Simulation summary

crystal & space group & system & method & remark & result \\
\hline
Nb8Rh & I4/mmm & (110) surface, 20.5 Å film & hybrid DFT (HSE06) & - & computed band-gap energy 0.00 eV \\
Al$_{3}$Ga$_{5}$N$_{4}$P$_{4}$ & P1, triclinic & - & hybrid DFT (HSE06) & - & ⟨d$_{NN}$⟩ for Al 1.922 Å \\
Pb$_{3}$CdSn$_{3}$Te$_{7}$ & P1, triclinic & neutral point defect Cd$_{Te}$ (site 4 of 7), 28 atoms per supercell, pure elements as reference & WC & doubtful: it includes the strain energy of another functional's geometry & formation enthalpy 2.05 eV \\
KTcO3 & P21/m & (001) surface, 6.5 Å film & HISS & - & ionization potential 5.52 eV \\
W3Ag & Pm-3m & - & optB88-vdW & - & DOS near E$_{F}$ (about ±0.4 eV) 0.585 states/eV per atom \\
ThTlAuSe$_{3}$ & Cmcm, orthorhombic & - & PBE0 & - & computed band-gap energy 2.73 eV \\
Nb2C & P-3m1 & Bi substituting for Nb, 1 in 18 & DFT (PBEsol) & - & DOS near E$_{F}$ (about ±0.4 eV) 0.433 states/eV per atom \\
PdPt$_{3}$Cu$_{4}$ & Im$\bar{3}$m, cubic & - & DFT (PBEsol) & - & highest phonon frequency at q = 0 for the cell used in the calculation 244.0 cm^-1; E$_{mix}$ (ref. PdCu and PtCu, both Pm$\bar{3}$m) -8.184 meV/atom \\
NbReS$_{2}$Te$_{2}$(110) surface & Imm2, orthorhombic & film thickness 5.1 Å & DFT (PBEsol) & - & DOS near E$_{F}$ (about ±0.2 eV) 0.826 states/eV per atom \\
Hf$_{3}$TiS$_{5}$Se$_{3}$ & Cm, monoclinic & - & DFT (LDA) & doubtful: it includes the strain energy of another functional's geometry & enthalpy of formation -1.45 eV per atom \\
BaRh$_{2}$GeP(100) surface & I4mm, tetragonal & film thickness 8.0 Å & PET-OMat-S (machine-learned potential) & - & specific surface energy 1.01 J/m2 \\
CoAl$_{2}$Si$_{2}$(010) surface & C2/m, monoclinic & film thickness 3.7 Å & HISS & - & computed band-gap energy 0.00 eV \\
SrYIr$_{4}$ & F$\bar{4}$3m, cubic & point defect La$_{Sr}$, 1-in-4 replacement & r2SCAN+D3(BJ)-ATM & - & energy of substitution -1.25 eV \\
Ti$_{6}$C$_{2}$N(100) surface & P4$_{2}$/mnm, tetragonal & film thickness 9.9 Å & hybrid DFT (HSE06) & - & DOS near E$_{F}$ (about ±0.2 eV) 0.402 states/eV per atom \\
HfSn$_{2}$SiO$_{8}$ & I$\bar{4}$m2, tetragonal & neutral point defect V$_{Si}$, calculated in a cell of 48 atoms & hybrid DFT (HSE06) & - & computed largest spacing between adjacent energy levels near the Fermi level 2.716 eV; computed E$_{LUMO}$ − E$_{HOMO}$ 2.716 eV; M$_{tot}$ per cell 4 Bohr magnetons; largest single-site spin moment (m$_{max}$) 0.763 Bohr magnetons \\
W$_{3}$Si$_{5}$C$_{8}$ & Cm, monoclinic & point defect Al$_{Si}$ (site 5 of 5), 1-in-10 replacement & DFT (r2SCAN) & - & unit-cell parameter a 19.93 Å; b-axis length 3.217 Å; cell parameter along the c axis 5.837 Å; average bond length at the dopant site (4 nearest neighbors) 1.954 Å; relative change in volume per atom 0.996 % \\